Simulation summary

| Crystal | Case | Functional | Largest C-H bond length inside the adsorbate [Å] | Largest Ti-C bond length inside the adsorbate [Å] | max. C-C bond length (adsorbate) [Å] |
|---|---|---|---|---|---|
| Ti(N(CH3)2)3Cp adsorbed on Si-terminated C54-TiSi2(111) precovered with 17.6 Ti per nm² | 1.82 nm² cell | rev-vdW-DF2 | 1.17 | 2.59 | 1.53 |